Simulation summary

Crystal & Case & Method & Remark & Result \\
\hline
gaseous CoCp(C2Me2) & name: (2-butyne)(cyclopentadienyl)cobalt & G0W0@ωB97X-D3(BJ)//ωB97X-D3(BJ) & not checked against measurements; a ground state's spin is unsure & binding energy of occupied level 31 (counted from the highest, with levels of like energy grouped) 23.6 eV; binding energy of occupied level 32 (counted from the highest, with levels of like energy grouped) 24.9 eV; binding energy of occupied level 33 (counted from the highest, with levels of like energy grouped) 26.6 eV \\
gaseous NiH(dmamp) & name: (1-dimethylamino-2-methyl-2-propoxo)hydridonickel & G0W0@ωB97X-D3(BJ)//ωB97X-D3(BJ) & not checked against measurements & binding energy of occupied level 31 (counted from the highest, with levels of like energy grouped) 15.2 eV; binding energy of occupied level 32 (counted from the highest, with levels of like energy grouped) 15.3 eV; binding energy of occupied level 33 (counted from the highest, with levels of like energy grouped) 16.6 eV; binding energy of occupied level 34 (counted from the highest, with levels of like energy grouped) 16.7 eV; binding energy of occupied level 35 (counted from the highest, with levels of like energy grouped) 17.1 eV; binding energy of occupied level 36 (counted from the highest, with levels of like energy grouped) 18.2 eV \\